Simulation summary

r2SCAN + SOC predicts that Li2InNpO6 (space group R3) has a r2SCAN band gap with spin-orbit coupling of 0.94 eV.